Task: estimate the HISS result for In₃Hg₂Ag₃Te₈ (#81).
Answer: calculated band gap 1.0 eV

Q: What does DFT (PBEsol) give for Pd5InSe (P4/mmm)?
A: The volume is 16 Å³ per atom.

Task: estimate the HISS result for the (311) face of InPd₃ (#221) (6.0 Å film).
Answer: calculated band gap 0.0 eV

Task: estimate the r2SCAN meta-GGA result for a Te_Cr⁰ center (next to 2 Se and 4 Te) in Cr₅Te₆Se₂ (#12) (26-atom cell, from the pure elements).
Answer: formation energy 2.3 eV

Q: What does HSE06 hybrid DFT give for a Ni_Pt center (next to 6 Pt and 6 Sc) in Pt₂Sc (#70) (1 in 16)?
A: The density of states within about 0.4 eV of the Fermi level is 0.283 states/eV per atom.

Task: estimate the HSE06 hybrid DFT result for NiKFr₂F₆ (#139) (remark: doubtful).
Answer: calculated widest gap near the Fermi level 2.934 eV

Q: What does DFT-LDA give for Sc3ZnGa2 (P4/mmm)?
A: The density of states within about 0.4 eV of the Fermi level is 0.601 states/eV per atom.

Task: estimate the r2SCAN meta-GGA result for the (10-10) surface of Ti2TaZn6 (P6/mmm) (12.6 Å film).
Answer: mean distance to the nearest neighbour 2.570 Å, distance between the film's outermost nuclei 10.79 Å and shortest distance between two atoms 2.418 Å

In the lab, bulk InP (phase not stated) shows a band gap of 1.34 eV (ion-implanted).
Task: estimate the HSE12s result for the (100) face of InP (#136) (17.9 Å film).
Answer: calculated band gap 1.8 eV

Q: What does HSE06 hybrid DFT give for the (010) surface of InGaBP3 (Cm) (3.7 Å film)?
A: The ionization energy is 5.9 eV.

Task: estimate the HSEsol result for the (110) face of NiPd₂Co₂ (#107) (3.7 Å film) (remark: doubtful: it includes the strain energy of another functional's geometry).
Answer: surface energy 1.7 J/m²

Task: estimate the r2SCAN meta-GGA result for AlPd₂Pt (#140).
Answer: lattice constant a 5.386 Å and lattice constant c 8.033 Å